DFT results

Compound & Space group & System & Method & Remark & Result \\
\hline
C16H14IN3O2 & P1 & - & r2SCAN+rVV10 & doubtful & m$_{h}$* (harmonic average over directions) 6.316 m₀ \\
Al$_{4}$CuNiRh$_{2}$ & Amm2, No. 38 & on the lattice of Co2NiCuAl4 & DFT-r2SCAN & - & K$_{0}$ 264 GPa \\
In$_{2}$NaBr$_{3}$ & C2/m, No. 12 & C2 order with 50% unlike pairs & DFT-HSE06 & - & energy difference ΔE with respect to the Immm ordered configuration 0.462 meV per atom \\
AlCr$_{8}$ & I4/mmm, No. 139 & - & PBEsol+DMFT & - & largest screened d-shell local moment in the paramagnetic phase 0.133 μB; largest unscreened (instantaneous) d-shell local moment 1.938 μB; quasi-particle mass in units of the bare band mass 1.235 \\
PdGe$_{4}$ & Ccce, No. 68 & - & DFT-PBEsol & - & density 7.515 g/cm^3; average nearest-neighbor distance 2.578 Å; a 5.879 Å; unit-cell parameter b 10.18 Å; c-axis lattice parameter 5.860 Å; average Ge-site bond length (2 nearest neighbors) 2.582 Å \\
Fr4ZnP2 & R-3m & on the lattice of Fr4CdP2 & r2SCAN+SOC & - & calculated E$_{g}$ (direct) 0.822 eV \\
Pt$_{2}$MoW & P4/mmm, No. 123 & - & MS2 & - & volume per atom 15.0 Å3/atom \\
AlY$_{4}$S$_{3}$ & I4/mmm, No. 139 & on the lattice of Y4InS3 & PET-OMat-S (machine-learned potential) & - & VRH shear modulus G 39.98 GPa; Hill-averaged Young's modulus 98.53 GPa; C11 140.9 GPa; C12 18.95 GPa; C13 18.50 GPa; C33 159.3 GPa \\